Simulation summary

orthorhombic Y7In3N2 in Cmmm, (010) face, Y-terminated, with In beneath | r2SCAN | surface energy 0.66 J/m2